We ran PBEsol+SOC on hexagonal GaCuU [No. 194] (remark: doubtful) and found that its net spin moment is 0.00 μ_B/atom.
When the (110) surface of MnFe2Ni2 [P4/mmm] (6.9 Å film) is calculated with HSE06, the net spin moment is 2.40 μ_B/atom.
When the (10-10) surface of Li3CeBi2 [P-3m1] (12.1 Å film) is calculated with PBEsol+SOC, the net spin moment is 0.17 μ_B/atom.
We ran HSE03 on a film, in (11-20) orientation, of AgBa₂Si (around 9 Å in thickness, indices relative to the ordered structure's axes, outermost Ag exchanged for Cu) and found that its net spin moment is 0.00 μ_B/atom.
When the (100) surface of LaCoNiAs2 [I-4m2] (6.1 Å film) is calculated with GGA-PBEsol, the net spin moment is 0.00 μ_B/atom.
We ran HSE06 on the (110) facet of cubic FeRuZrSc [No. 216] (6.7 Å thin film) and found that its net spin moment is 0.45 μ_B/atom.
When rhombohedral Bi₃Mn₂ [No. 167] is calculated with HSE06, the net spin moment is 1.50 μ_B/atom.
When the (100) facet of orthorhombic ZnPt₅Mn₂ [No. 55] (13.6 Å thin film) is calculated with HSE06, the net spin moment is 1.23 μ_B/atom.
We ran BEEF-vdW on the (0001) facet of rhombohedral Ni₂Co₂Ru₃ [No. 166] (14.3 Å thin film) and found that its net spin moment is 0.26 μ_B/atom.
We ran GGA-PBEsol on the (001) facet of monoclinic Co₂Ir [No. 12] (17.5 Å thin film) and found that its net spin moment is 1.12 μ_B/atom.
When the (001) facet of orthorhombic Co₃FeGe [No. 63] (5.9 Å thin film) is calculated with GGA-PBEsol, the net spin moment is 1.35 μ_B/atom.
We ran GGA-PBEsol on the (110) surface of Mn2FeGe [F-43m] (10.0 Å film) (remark: doubtful) and found that its net spin moment is 0.76 μ_B/atom.
We ran HSE06 on the (100) surface of FePt2Ni8 [C2/m] (18.5 Å film) (remark: doubtful: the cells may be in different spin or electronic states, so their differences needn't come from the stated change) and found that its net spin moment is 1.01 μ_B/atom.
When tetragonal Au₄Er [No. 87] is calculated with BEEF-vdW, the net spin moment is 0.51 μ_B/atom.
When the (311) facet of L12 Pd₃Fe [No. 221] (4.6 Å thin film) is calculated with HSE06 (remark: doubtful: the cells may be in different spin or electronic states, so their differences needn't come from the stated change), the net spin moment is 1.15 μ_B/atom.
When CoPt2Ni3 [Cm] is calculated with r²SCAN, the net spin moment is 0.84 μ_B/atom.
We ran LDA on tetragonal Al₂CoFeMn₂ [No. 99] and found that its net spin moment is 0.57 μ_B/atom.
We ran PBEsol+SOC on FePt2Ni [I-4m2] and found that its net spin moment is 1.05 μ_B/atom.
We ran HSE06 on monoclinic Cr₂FeSe₄ [No. 12] and found that its net spin moment is 1.43 μ_B/atom.
When tetragonal NdLa₃Te₄Cl₄ [No. 107] is calculated with GGA-PBEsol, the net spin moment is 0.25 μ_B/atom.
When tetragonal Zn₂AuMn [No. 119] is calculated with r²SCAN, the net spin moment is 1.00 μ_B/atom.
We ran GGA-PBEsol on the (100) facet of tetragonal Fe₄DySi₂ [No. 136] (7.0 Å thin film) and found that its net spin moment is 1.35 μ_B/atom.
When the (100) surface of YMn2PN [Cmcm] (5.4 Å film) is calculated with r2SCAN+rVV10, the net spin moment is 1.25 μ_B/atom.
We ran GGA-PBEsol on the (100) facet of orthorhombic MoTiV₂O₈ [No. 35] (9.7 Å thin film) and found that its net spin moment is 0.12 μ_B/atom.